Computed values

1. MgCd3SeTe3 (space group R3m, no. 160): r2SCAN atomic volume 33.0 Å³ per atom
2. TaMnRh2 (space group P4/mmm, no. 123): HSEsol (remark: doubtful: it relaxed to a cell whose proportions differ from the given one's by over 8%) atomic volume 14.5 Å³ per atom